wurtzite AlN with Sc on 16.7% of the cation sites, stress-free, one quasi-random Al40Sc8N48 cell, lowest unconstrained path found for polarization reversal in 48 formula units; DFT-LDA (remark: not checked against measurements); polarization reversal barrier: 76.4 meV per formula unit
C-doped polar orthorhombic ZrO2 (Pca2₁) with C on 3.12% of cation sites, zero external stress, one special quasi-random Zr31CO64 cell, domain-wall-free switching with interchange of the spacer and polar layers; r2SCAN meta-GGA (remark: not checked against measurements); polarization reversal barrier: 66.2 meV per formula unit; ΔE(reversed − initial), same dopant site occupancy: 52.9 meV per formula unit; switched charge density along c divided by two (Ps): 44.5 μC cm⁻²
polar orthorhombic (Pca21) Hf0.5Zr0.5O2 with La on 3.12% of the cation sites, Al on 3.12% of the cation sites and compensating vacancies on 1.56% of the O sites, stress-free, one quasi-random Hf15Zr15LaAlO63 cell, uniform polarization reversal with the polar and spacer layers swapping roles; r²SCAN+rVV10 (remark: not checked against measurements; the band's highest image may be no saddle; another path to the same state is lower); polarization reversal barrier: 85.6 meV per formula unit
polar orthorhombic (Pca21) Hf0.5Zr0.5O2 with Sb on 12.5% of the cation sites and compensating vacancies on 3.12% of the O sites, stress-free, one quasi-random Hf14Zr14Sb4O62 cell, uniform polarization reversal with oxygen crossing the cation planes, through Pbcm; r2SCAN meta-GGA (remark: not checked against measurements); polarization reversal barrier: 182.1 meV per formula unit; ΔE(reversed − initial), same dopant site occupancy: 38.7 meV per formula unit; switched charge density along c divided by two (Ps): 77.1 μC cm⁻²
polar orthorhombic (Pca21) HfO2 with Ti on 6.25% of the cation sites, (111) film at +3% biaxial strain, one quasi-random Hf30Ti2O64 cell, uniform polarization reversal through the tetragonal structure; DFT-LDA (remark: not checked against measurements); polarization reversal barrier: 43.0 meV per formula unit; ΔE(reversed − initial), same dopant site occupancy: 7.3 meV per formula unit; switched charge density along c divided by two (Ps): 47.0 μC cm⁻²
wurtzite Al0.67Sc0.33N with Mg on 8.33% of the cation sites and Ti on 8.33% of the cation sites, stress-free, one quasi-random Al24Sc16Ti4Mg4N48 cell, lowest unconstrained path found for polarization reversal in 48 formula units; r²SCAN+rVV10 (remark: not checked against measurements); polarization reversal barrier: 18.5 meV per formula unit
wurtzite GaN doped with 8.33% Y on the cation sites, (0001) film, biaxial strain ε = -3%, one Ga44Y4N48 quasirandom cell, lowest-lying unconstrained +P to −P path found, 48 f.u.; GGA-PBEsol (remark: not checked against measurements); polarization reversal barrier: 102.5 meV per formula unit
polar orthorhombic Hf0.5Zr0.5O2 (space group Pca2_1) with 6.25% of the cations replaced by Ca and 12.5% by Nb, zero external stress, one special quasi-random Hf13Zr13Nb4Ca2O64 cell, domain-wall-free switching with interchange of the spacer and polar layers; r²SCAN+rVV10 (remark: not checked against measurements); polarization reversal barrier: 50.7 meV per formula unit; ΔE(reversed − initial), same dopant site occupancy: 5.2 meV per formula unit; switched charge density along c divided by two (Ps): 54.2 μC cm⁻²
wurtzite Al0.75Sc0.25N doped with 8.33% B on the cation sites, (0001) film, biaxial strain ε = +2%, one Al32Sc12B4N48 quasirandom cell, lowest-lying unconstrained +P to −P path found, 48 f.u.; HSE06 on r²SCAN+rVV10 geometries (remark: not checked against measurements); polarization reversal barrier: 54.3 meV per formula unit
polar Pca2₁ phase of Hf0.5Zr0.5O2 with 12.5 cat.% Nd and compensating vacancies on 3.12% of O sites, no applied stress, one quasirandom Hf14Zr14Nd4O62 supercell, lowest-energy route found for polarity inversion of 32 f.u., path unconstrained; r²SCAN+rVV10 (remark: not checked against measurements); polarization reversal barrier: 62.6 meV per formula unit
polar orthorhombic (Pca21) HfO2 with Al on 6.25% of the cation sites and compensating vacancies on 1.56% of the O sites, (001) film at 0% biaxial strain, one quasi-random Hf30Al2O63 cell, uniform polarization reversal with the polar and spacer layers swapping roles; HSE06 on r²SCAN+rVV10 geometries (remark: not checked against measurements); polarization reversal barrier: 42.6 meV per formula unit
Hf0.5Zr0.5O2, polar orthorhombic phase (Pca21), zero external stress, one special quasi-random Hf16Zr16O64 cell, domain-wall-free switching with interchange of the spacer and polar layers; r²SCAN+rVV10 (remark: not checked against measurements; another path to the same state is lower); polarization reversal barrier: 98.3 meV per formula unit